First-principles data

crystal  case  functional  remark  log10 of the uptake rate on W(110) over that on Si3N4 (250 °C)  log10 of the uptake rate on W(110) over that on Si3N4 (400 °C)  log10 of the uptake rate on W(110) over that on Si3N4 (550 °C)
bare W(110) versus amorphous Si$_3$N$_4$ with surface densities of 4.3 nm⁻² NH$_2$ and 4.3 nm⁻² NH  initial uptake of MoCl5 after the inhibitor trimethylamine (100 Pa; a layer with a one-molecule gap in each cell wherever it stays), p$_{precursor}$ = 10 Pa  transition-state theory on optB88-vdW//r2SCAN+rVV10 (no better than guessing on published processes)  r2SCAN+rVV10 missed its lab check on sticking probabilities; first steps on ideal surfaces, not a film's selectivity; one patch of a glass that a learned potential made; the slab has a lower form; this approach missed its lab check on selectivity; uptake on Si3N4 may be too high; uptake on W(110) is rough  0.0  0.0  0.4